DFT results

## thermal ALD cycle RhH(PF₃)₄ / purge / NH₃ / purge for Rh on Rh(111), doses: 10 Pa for 2 s then 100 Pa for 10 s, with 5 s purges
a mean-field microkinetic model on r2SCAN+rVV10//rev-vdW-DF2 (worse than guessing on published processes) results
remark: this model missed its lab check; the slab's lower magnetic state isn't used; self-limited growth, with solid Rh2P favoured; the precursor alone deposits more if its residues can form a compound; growth that counts as self-limited may still rise with the dose
net Rh growth per cycle at 200 °C: 7.5 atoms/nm²
net Rh growth per cycle at 300 °C: 0.62 atoms/nm²